formula, symmetry, system, method, remark, E_surf [J m⁻²]
Ag₂CuSbTe₄(213), "I4̄2m, no. 121", -, r²SCAN+rVV10, -, 0.39
InGa₂AlBi₂Sb₂(112̄0), "R3m, no. 160", -, r2SCAN, -, 0.46
HfZrRuPtSb₂(021), "Pmm2, no. 25", -, r2SCAN, may be polar, 1.81
Mg3H4O, P3m1, (11-20) surface, r²SCAN+rVV10, -, 1.00